Computed values

Formula & Case & Method & Remark & Quadrupole coupling C_Q of ⁶⁷Zn [MHz] \\
\hline
melt-quenched amorphous InGaZnO$_{4}$ (quench rate 3 K/ps) & Zn atom (bonded to 4 O; 3.64 Å from the defect) at an O vacancy (charge 0; the missing O was bonded to 2 Ga and 1 Zn; nearest metals Zn at 1.4 Å, Ga at 1.6 Å, Ga at 2.6 Å, Ga at 3.2 Å and Zn at 3.5 Å) & LAK on r²SCAN geometries & such values missed their lab check; a learned potential made the glass & -18.7 \\